Simulation summary

With derived from AFQMC on cohesion (with the RPA's size correction), we obtain for AgZn2AlTe4 (I-42m) a correlation contribution to the cohesive energy of 1.29 eV per atom. With HSE06, we obtain for Ca₆VO₈ (Fm-3m) a volume of 13.8 Å³ per atom.